{"compound": "hydrogenated amorphous silicon carbonitride (SiCN:H) with 39% H (modelled as Si36N22C28H54)", "system": "reaction Si-C + H2S → Si-SH + H-C of one molecule with one Si-C bond, at one 1.85 Å bond picked as typical, with the attacked Si bonded to 1 H, 1 N and 2 C, and the leaving C to 1 H and 3 Si at angles of 106°, 110° and 116° to the bond", "method": "r2SCAN on r2SCAN+rVV10 geometries", "remark": "barely checked against measurements; the glass is a bond-switching model; probably about 0.2 eV too low, to judge by coupled cluster on molecules", "ΔE‡ (relative to the separated gas molecule and glass) [eV]": 3.28, "activation energy relative to the molecule's lowest-energy state next to the bond [eV]": 3.17}
{"compound": "M-phase (P21/c) ZrO2 (001) film with 6 layers of metal ions and vacuum on both sides", "system": "NH3 coverage of 2 per 27 Å² on each side", "method": "r2SCAN+rVV10", "remark": "the same calculation in HSE06 missed its lab check; sensitive to the arrangement of H; the k-mesh can miss a band edge", "ionisation energy I from bulk E_v (mean of top and bottom faces) [eV]": 4.66}
{"compound": "gas-phase reaction MoHCp(CO)3 → MoHCp(CO)2 + CO", "method": "CCSD(T)//PBE0-D3(BJ)", "remark": "the same calculation in ωB97M-V missed its lab check; a ground state's spin is unsure", "enthalpy of reaction at 298 K [kJ mol⁻¹]": 209.5}
{"compound": "CO2* → CO* + O* on Ru(10-15) precovered with 8.9 O/nm²", "system": "slab area 1.35 × 10⁻¹⁴ cm² per cell", "method": "harmonic transition-state theory on RPBE//rev-vdW-DF2", "remark": "the barrier may be too high, as the path starts above the reactants' lowest state; the layer rearranges into a higher form than its reference, and a lower one may exist; the search may have missed a lower arrangement of the layer; the reactant is unbound in this method, so this means little", "200 °C forward rate constant, log10(k/s⁻¹)": -2.3, "300 °C forward rate constant, log10(k/s⁻¹)": 0.1, "400 °C forward rate constant, log10(k/s⁻¹)": 1.8}